Calculated properties

Formula & Space group & Method & Result \\
\hline
Zr$_4$NiPd & P4/mcc & DFT (r2SCAN) & electrons per atom (filled shells, Zr 4d) 3.1; band centre from the Fermi level (filled shells, Zr 4d) -1.52 eV; electrons per atom (filled shells, Ni 3d) 8.8; band centre from the Fermi level (filled shells, Ni 3d) -2.42 eV; electrons per atom (filled shells, Pd 4d) 9.2; band centre from the Fermi level (filled shells, Pd 4d) -4.00 eV \\
cotunnite-type BaBrCl & - & r2SCAN+rVV10 & electrons per atom (filled shells, Ba 5p) 6.0; band centre from the valence band top (filled shells, Ba 5p) -10.83 eV; electrons per atom (filled shells, Br 4p) 5.8; band centre from the valence band top (filled shells, Br 4p) -0.95 eV; electrons per atom (filled shells, Cl 3p) 5.8; band centre from the valence band top (filled shells, Cl 3p) -1.20 eV \\